Computed values

At the transition-state theory on rev-vdW-DF2//r2SCAN+rVV10 level, the reaction [C2H3O2]* + MoO2(acac)2 → acac* + [C2H3O2]MoO2(acac)* (MoO2(acac)2 = bis(acetylacetonato)dioxomolybdenum) at a full inhibitor layer of acetic acid (bound by AcOH → C2H3O2* + ½ H2; 7.4 per nm²) on bare W(110) (1.48 nm² cell, gas at 10 Pa) (remark: not checked against measurements; a surface atom is drawn up, over an unknown barrier; from a constrained structure, not a true saddle; with estimated vibrations) shows a common logarithm of the forward reaction rate coefficient (per second, from the adsorbed state) at 250 °C of -58.8. According to optB88-vdW//r2SCAN+rVV10, the reaction Ge-H* + SiHCl3 → Ge-SiHCl2* + HCl on Ge(100)-2×1:H, with a single H on every dimer atom (in-plane cell area 1.28 nm²) (remark: r2SCAN+rVV10 missed its lab check on barriers) has a reaction barrier from the adsorbed state of 1.56 eV and an energy of the transition state with respect to the separated reactants of 1.17 eV. At the r2SCAN+rVV10 level, tetrakis(ethylmethylamido)hafnium adsorbed on silicon (100)-(2×1) surface in which every dimer carries one NH2 group and one hydrogen atom (NH2 always on the same side of the row) (in-plane cell area 1.18 nm²) (remark: not checked against measurements; crowded by its periodic images) shows a ΔE_ads for the molecularly adsorbed state (negative = stable) of -0.98 eV. At the optB88-vdW//r2SCAN+rVV10 level, the reaction [C2H2N3]* + Ru(EtCp)2 → EtCp* + [C2H2N3]Ru(EtCp)* (Ru(EtCp)2 = bis(ethylcyclopentadienyl)ruthenium) at a full inhibitor layer of 1,2,4-triazole (bound by triazole → C2H2N3* + ½ H2; 5.4 per nm²) on clean (111) surface of copper (in-plane cell area 1.48 nm²) (remark: not checked against measurements; from a constrained structure, not a true saddle; its electronic state is in doubt) shows an energy of the transition state with respect to the separated reactants of 3.08 eV and a reaction barrier from the adsorbed state of 4.17 eV.